Simulation summary

Sn15Be16AgAs32 in P-4 by r2SCAN meta-GGA → V/N 22.1 Å³/atom
TiAl2Ca3Si3O13F2 in Cc, ion: Mn2+ by r2SCAN+U, scaled to measurement → Mn²⁺ luminescence energy from r2SCAN+U 1.918 eV
MoHf3C4 in R-3m, Br in an interstitial position by r2SCAN meta-GGA (remark: with one C atom pushed out of its site, with the framework broken) → Br binding energy (one added atom) -3.96 eV
ordered Ga0.875Al0.125P in F-43m, vanadium atom occupying a Ga lattice site by the study of a defect (r2SCAN, against HSE06's band edges) → defect formation energy at mid-gap under the most favorable growth conditions 1.44 eV, ΔHf of the defect at EF = E_VBM + Eg/2 on its energetically preferred site, in its most favorable growth limit 1.44 eV